Computed values

[HSE06 hybrid DFT] NiSi(101)/Si(111) interface with Pd substituted for Ni, 1.95×10¹⁴ per cm² (remark: a nearly equal site gives another shift; an idealized interface; the same calculation in r2SCAN failed its lab check): electron SBH = 0.50 eV, Schottky barrier height to p-type material, φ_Bp = 0.66 eV
[r2SCAN+rVV10] HfTe3(001) [P21/m] on top of AlF3(11-20) [R-3c] (remark: this method failed a lab check: work of separation): W_sep = 0.23 J m-2
[r2SCAN meta-GGA] TiSi2/AlP(001) contact: interface energy = 1.36 J m-2
[r2SCAN with hybrid band edges] amorphous Nb2Zr2O9 on GaN (remark: a learned potential made the glass): valence-band offset ΔE_v (hole barrier) = 1.253 eV
[r2SCAN+rVV10] La(0001) [P63/mmc] on top of Cu3Au(100) [Pm-3m]: W_sep = 2.66 J m-2, shortest film–substrate distance = 2.83 Å, work function of La minus that of Cu3Au = -1.53 eV
[r2SCAN+rVV10 with HSE06 band edges] Zr(10-10) [P63/mmc] contact to ScN(100) [Fm-3m] (remark: this method failed a lab check: a barrier's change between two metals on one substrate): Schottky barrier height for electrons = -0.18 eV, Schottky barrier height for holes = 1.10 eV
[r2SCAN+rVV10] YP(100) [Fm-3m] on top of Cu2WS4(001) [I-42m] (remark: this method failed a lab check: work of separation): W_sep = 0.56 J m-2
[r2SCAN+rVV10 with HSE06 band edges] XeF4(10-2) [P21/c]/CuGaSe2(110) [I-42d] heterointerface: valence band offset E_v(XeF4) − E_v(CuGaSe2) = -1.92 eV, conduction band offset E_c(XeF4) − E_c(CuGaSe2) = 1.36 eV
[r2SCAN with hybrid band edges] Si0.6Nb0.4O2.2/InP (remark: a learned potential made the glass; this method failed its lab check): conduction-band offset ΔE_c (Si0.6Nb0.4O2.2 relative to InP) = 1.752 eV, valence-band offset ΔE_v (hole barrier) = 3.585 eV
[r2SCAN+rVV10] Te(10-10) [P3121] on top of HfSiO4(100) [I41/amd]: W_sep = 0.40 J m-2, shortest film–substrate distance = 3.05 Å, interfacial dipole = -0.89 eV
[r2SCAN+rVV10 with HSE06 band edges] KLaO2(10-14) [R-3m]/AgGaTe2(110) [I-42d] heterointerface: valence band offset E_v(KLaO2) − E_v(AgGaTe2) = -2.06 eV, conduction band offset E_c(KLaO2) − E_c(AgGaTe2) = 2.01 eV
[r2SCAN meta-GGA] aluminum contact on germanium, Al(001)/Ge(001), with carbon replacing germanium at the interface, 1.55×10¹⁴ per cm² (remark: another sort of site lies lower; an idealized interface; this method failed its lab check): substitutional impurity energy in the bulk of the germanium, referenced to the principal interfacial site = 0.99 eV, relative energy ΔE (Ge site, Ge atomic layer 6, main interface site = 0) = 0.97 eV, site energy when replacing a host atom in the third germanium atomic layer, with the main interface site taken as zero = 0.81 eV, ΔE (substituting for Ge in Ge atomic layer 2, relative to the main interface site) = 0.78 eV, energy on the substitutional site in the first atomic layer of Ge relative to the main interface site = 0.23 eV, energy of the dopant on an interfacial Ge site with respect to the main interface site = 0.00 eV